* ordered Zr₀.₅Ti₀.₅C (#166): r²SCAN colour CIELAB (L*) 73, colour CIELAB (a*) 1, colour CIELAB (b*) 3, colour CIELAB (C*) 3
* Mo2Pd5Pt5 (C2/m): r²SCAN colour CIELAB (L*) 88, colour CIELAB (a*) 0.00, colour CIELAB (b*) 1, colour CIELAB (C*) 1
* Pd2SnBi (Pbcm): r²SCAN colour CIELAB (L*) 86, colour CIELAB (a*) 2, colour CIELAB (b*) 8, colour CIELAB (C*) 9
* Rh5CuZn2B2 (P4/mbm): r²SCAN colour CIELAB (L*) 77, colour CIELAB (a*) 1, colour CIELAB (b*) 3, colour CIELAB (C*) 3
* Sc₂RhIn₈ (#123): r²SCAN colour CIELAB (L*) 84, colour CIELAB (a*) -1, colour CIELAB (b*) 4, colour CIELAB (C*) 4
* Nb₈Pd (#139): r²SCAN colour CIELAB (L*) 83, colour CIELAB (a*) 0.00, colour CIELAB (b*) 5, colour CIELAB (C*) 5
* Sc3IrGa3Sn2 (P-62m): r²SCAN colour CIELAB (L*) 76, colour CIELAB (a*) 3, colour CIELAB (b*) -5, colour CIELAB (C*) 6
* BaIn2Sn2 (I4/mmm): r²SCAN colour CIELAB (L*) 83, colour CIELAB (a*) -2, colour CIELAB (b*) 1, colour CIELAB (C*) 3
* La2NiRh3 (R-3m): r²SCAN colour CIELAB (L*) 79, colour CIELAB (a*) 5, colour CIELAB (b*) 3, colour CIELAB (C*) 6
* Y₂Mg₃Ni₂ (#65): r²SCAN colour CIELAB (L*) 84, colour CIELAB (a*) -1, colour CIELAB (b*) 3, colour CIELAB (C*) 3
* CaLaPt10 (Pmmm): r²SCAN colour CIELAB (L*) 84, colour CIELAB (a*) 0.00, colour CIELAB (b*) 4, colour CIELAB (C*) 4
* Ca₂Ir₄GaP₃ (#115): r²SCAN colour CIELAB (L*) 77, colour CIELAB (a*) -1, colour CIELAB (b*) 6, colour CIELAB (C*) 6
* BaRh2B2 (Fddd): r²SCAN colour CIELAB (L*) 75, colour CIELAB (a*) -1, colour CIELAB (b*) 1, colour CIELAB (C*) 2
* Nb₃Be₃Ga₂ (#63): r²SCAN colour CIELAB (L*) 76, colour CIELAB (a*) 0.00, colour CIELAB (b*) 3, colour CIELAB (C*) 3
* SrCa2Pt9 (R-3m): r²SCAN colour CIELAB (L*) 84, colour CIELAB (a*) -2, colour CIELAB (b*) 6, colour CIELAB (C*) 6
* BaGa3Sn (I4mm): r²SCAN colour CIELAB (L*) 81, colour CIELAB (a*) 1, colour CIELAB (b*) -3, colour CIELAB (C*) 3